Simulation summary

Calculations on the band of the umbrella of SiH3 bonded to Ge (one mode per cell) at the reacting site after the step SiH3CH3(g) → SiH3* + CH3* (at neighbouring atoms of two dimers in one row (bare Ge and bare Ge)) on Si(001)-(2×1):H surface (termination intact outside the sites involved) (2.4 nm² cell) with rev-vdW-DF2 (remark: not checked against measurements; the product may have lower forms) yield an infrared intensity per cell for polarization perpendicular to the surface of 120 km/mol.

Calculations on hydrolytic cleavage of the silicon–carbon bond in Si(OH)₃-CH₂SiH₃ (a molecular model for SiC or SiCO) by liquid water (no further explicit waters, etchant at 1 mol/L, direct path with no adduct) with B3LYP-D4/C-PCM (remark: this method missed its lab check) yield a Gibbs free energy increase at 25 °C between the two points that define the ωB97M-V barrier of 223.1 kJ mol⁻¹.

Calculations on HCHO(ads) → HCO(ads) + H(ads) on RhAl(110) with mixed Al/Rh termination with RPBE//rev-vdW-DF2 yield an activation barrier relative to the adsorbed reactant of 0.41 eV and a transition-state energy referenced to the vapour-phase reactant of -0.06 eV.

With PBEsol + Landauer transport, we obtain for the Si impurity in a Σ7 [-111](321) symmetric tilt boundary of FCC Ir (substituting for Ir, 1.21 solute atoms per nm²) (remark: the same calculation in r2SCAN missed its lab check on pure metals' clean boundaries; may not be converged) a RA_doped − RA_clean of -0.048 fΩ m², a Sharvin-corrected specific resistance of 0.675 fΩ m², an average electron reflection coefficient of 57.7 % and a Landauer–Büttiker conductance per unit area of 0.8546 ×10¹⁵ S/m².

Calculations on the surface step Ir(PF₃)(ads) → Ir(ads) + PF₃(ads) on IrAl(110) with mixed Al/Ir termination with harmonic transition-state theory on rev-vdW-DF2 (remark: this method missed its lab check on barriers; no saddle, as the path falls straight to the products) yield a base-10 logarithm of the forward reaction rate constant in s⁻¹ at 200 °C of 0.7, a base-10 logarithm of the forward reaction rate constant in s⁻¹ at 300 °C of 2.7, a base-10 logarithm of the forward reaction rate constant in s⁻¹ at 400 °C of 4.1 and a log10 of the reverse rate coefficient in s⁻¹ per surface site at 300 °C, for unit coverages of the reacting species of 3.2.

Calculations on Ru segregant at the O-terminated Rh(111)/SiO₂(0001) coincidence interface (SiO₂ as α-quartz) (one solute atom per 0.81 nm², matched at 13:4 surface cells, rotated by 13.9°, SiO2 strained by -1.5% and -1.5%) with DFT-PBEsol (remark: not checked against measurements; an idealized interface, with no sites tried inside the SiO2) yield a segregation energy at the preferred site with respect to the substitutional position in bulk Rh (negative = exothermic) of -0.21 eV.

Calculations on a surface Ru atom (bonded to 6 Al and 4 Ru, and to W and Cl of the adsorbate; 0.2 Å above the adsorbate-free surface's top heavy atom; one of 2 alike) beside reacted WCl5 (split into Cl3W (on Al and Ru) and 2 × Cl (on Al and Ru)) on bare RuAl(110) (coverage 1.00 per nm²) with r2SCAN+rVV10 (remark: other products may be lower) yield a Ru-Al bond length (min) of 2.57 Å, a maximum Ru–Al bond length of 2.76 Å, a smallest bonded Ru–Ru distance of 2.90 Å, a largest bonded Ru–Ru distance of 3.09 Å, a Ru(surface)-W(adsorbate) bond distance of 2.35 Å and a Ru(surface)-Cl(adsorbate) bond distance of 2.62 Å.

With PBE0-D3(BJ)//ωB97X-D3(BJ), we obtain for the gas-phase reaction HfI4 + cyclo[OSiH2OSiH2OSiH2] → Hf(OSiH2OSiH2OSiH2I)I3 (second reactant: a molecular model of a siloxane ring of three Si; surface modeled: silica) (remark: not checked against measurements; the new group bends back onto the metal, which a surface may not allow; the bond is only partly broken in the product) an enthalpy change from reactants to products at 298 K of -26.8 kJ mol⁻¹.

Calculations on gaseous Ru(acac)2(CO) (acac: acetylacetonate) with ωB97X-D3(BJ) yield a total dipole moment of 1.75 D.

With a mean-field microkinetic model on rev-vdW-DF2 (worse than guessing on published processes), we obtain for two-step (AB) thermal ALD of Ru on single-crystal Ru(0001), A = Ru₃(CO)₁₂, B = (CH₃)₃CNH₂ (doses: 10 Pa for 2 s then 100 Pa for 10 s, with 5 s purges) (remark: this model missed its lab check; the model has no sink for the precursor's carbon, so any that stays limits growth; unlimited, CVD-like growth from an endless supply of gas, with solid C favoured) a net per-cycle Ru growth at 200 °C of 140 atoms/nm², a net per-cycle Ru growth at 300 °C of 16000 atoms/nm² and a net per-cycle Ru growth at 400 °C of 140000 atoms/nm².

Calculations on α-PbO2-type TiO2 with 1 Bi for Ti and 1 F for O in 8 formula units (lowest arrangement found, stress-free) with DFT (LDA) (remark: the same calculation in r2SCAN+rVV10 missed its lab check; the α-PbO2-type cell is partly reconstructed; these methods wrongly put other TiO2 phases below rutile; the α-PbO2-type cell's phonons weren't tested) yield an E − E_rutile of -40.8 meV per formula unit.

Calculations on the reaction H(g) → H(surface) on Cu(110) slab, initially bare, with H surface coverage of 22.3 atoms per square nanometre (0.72 nm² cell) with rev-vdW-DF2//r2SCAN+rVV10 (remark: r2SCAN+rVV10 missed its lab check) yield an average ΔE of reaction over the coverage range from zero to the present coverage of -2.43 eV.

With B3LYP-D4/C-PCM with no outer waters, we obtain for aqueous [Ge(C2O4)(OH)2(H2O)2] (octahedral, singlet, ligand bound by 2 carboxyl O; ligand, in any protonation state: oxalate) a d_min(Ge–O_carboxyl) of 1.911 Å, a longest Ge–O(carboxyl) bond length of 1.919 Å, a shortest germanium–hydroxide bond length of 1.803 Å, a longest Ge–O(hydroxide) bond length of 1.809 Å, a shortest Ge–O(water) distance of 2.040 Å and a greatest germanium–oxygen bond length to an aqua ligand of 2.101 Å.

Calculations on the gas-phase reaction HfI4 + Si(NH2)4 → Hf(NH2)I3 + SiI(NH2)3 (second reactant: a molecular model of an amino group; surface modeled: silicon nitride) with ωB97X-D3(BJ) yield a distance between the newly bonded Hf and N atoms in the first product of 1.99 Å, a Hf-N Mayer BO (bond formed, product 1) of 1.26 and a Hirshfeld atomic charge of hafnium in product 1 of 0.51 e.

Calculations on an O atom (bonded to 2 Ga and 1 Zn; 2.52 Å from the defect) at an O vacancy holding one H (charge -1; as H on metal; the missing O was bonded to 2 Ga and 2 Zn; nearest metals Zn at 2.0 Å, Ga at 2.0 Å, Zn at 2.0 Å, Ga at 2.4 Å and Zn at 3.3 Å) in non-crystalline InGaZnO₄ with DFT-r2SCAN (remark: such values missed their lab check; a learned potential made the glass; metals trap two of the electrons, and in HSE06 such forms are almost never as stable as charge +1) yield a ¹⁷O quadrupole coupling constant (C_Q) of 3.50 MHz and an EFG tensor asymmetry of 0.37.

Calculations on the H2NCH2CH2NH2-assisted aqueous reaction Si(NH₂)₂F-NHSiH₃ + H2O (Si–N cleavage, silicon nitride cluster model) (3 further explicit waters, etchant at 1 mol/L, associative path) with PBE0-D3(BJ)/SMD//B3LYP-D4 (remark: this method missed its lab check) yield a complexation free energy at 25 °C (reactant complex minus separated reactants) of 16.1 kJ mol⁻¹, a Gibbs free energy change at 25 °C from the separated reactants to transition state 1 (Si-O bond-forming step) of 46.8 kJ mol⁻¹, a free-energy difference at 25 °C (first intermediate, an adduct, minus separated reactants) of 30.1 kJ mol⁻¹, a Gibbs energy ΔG of transition state 2 (transfer of hydrogen) relative to the infinitely separated reactants at 25 °C of 28.8 kJ mol⁻¹, a second-intermediate free energy referenced to the free reactants (adduct, 25 °C) of 13.7 kJ mol⁻¹ and a ΔG(separated reactants → H-transfer TS3) at 25 °C of 23.5 kJ mol⁻¹.